Computed values

[r2SCAN+rVV10] α-cristobalite SiO2(101) with 4.9 single silanols per nm², band of the antisymmetric Si-O stretch of O bonded to two Si (one mode per cell) at the reacting site after the step O-H* + SiMe3(NEt2) → O-SiMe2(NEt2)* + CH4, 1.6 nm² cell (remark: not checked against measurements; the product may have lower forms): IIR per cell (E ⊥ surface) = 300 km/mol